First-principles data

Within r2SCAN, Mn at the Σ9 (114)[1-10] symmetric tilt grain boundary in fcc Ir (substituting on the most open Ir site, one solute atom per 1.25 nm²) (remark: this method missed its lab check) is found to have a solute segregation energy, referenced to a substitutional site in bulk Ir (negative values favour segregation) of -0.34 eV.